formula  system  method  remark  initial-state O 1s core-level shift (CLS) from the mean O binding energy in the defect-free film [eV]  O 1s binding energy shift without final-state effects, relative to the same atom in the absence of the defect [eV]
a-InGaZnO4 (cooling rate 3 K/ps)  O atom (bonded to 2 In and 3 Zn; to 2 In and 2 Zn without the defect; 2.66 Å from the defect) at an O vacancy holding one H (charge -1; as H on metal; the missing O was bonded to 1 In, 1 Ga and 2 Zn; nearest metals Zn at 1.6 Å, Zn at 1.9 Å, Ga at 2.2 Å, In at 2.6 Å and Ga at 3.0 Å)  r²SCAN  not checked against measurements; a learned potential made the glass; metals trap two of the electrons, and in HSE06 such forms are almost never as stable as charge +1; without the cell's charged background, about 0.2 eV higher per unit of positive charge; with the core hole its sign may differ  0.12  0.25